Computed values

1. Li2BiSeBr3 [R3m]: r2SCAN meta-GGA mh* along the heaviest direction 5.69 mₑ, m*_DOS,h 6.12 mₑ, energy separation to the next band at the valence band maximum 0.91 eV, smallest energy separation to the next band among states near the valence band maximum 0.75 eV, mean valence-band hole mass parallel to the layers 1.89 mₑ
2. monoclinic GeP [C2/m]: r2SCAN+rVV10 mh* along the heaviest direction 2.89 mₑ, energy separation to the next band at the valence band maximum 0.56 eV, smallest splitting between the lowest and next conduction bands near the conduction band minimum 0.24 eV, smallest energy separation to the next band among states near the valence band maximum 0.40 eV, limited density-of-states mass mde for electrons 0.79 mₑ
3. BaTeO3 [R3m]: r2SCAN+rVV10 mh* along the heaviest direction 1.67 mₑ, energy separation to the next band at the valence band maximum 1.78 eV, smallest splitting between the lowest and next conduction bands near the conduction band minimum 0.00 eV, smallest energy separation to the next band among states near the valence band maximum 1.66 eV
4. AgYTe2 [P3m1]: r2SCAN meta-GGA mh* along the heaviest direction 0.82 mₑ, m*_DOS,h 1.55 mₑ, energy separation to the next band at the valence band maximum 0.00 eV, smallest energy separation to the next band among states near the valence band maximum 0.00 eV, complexity factor Nv*K* for electrons 5.0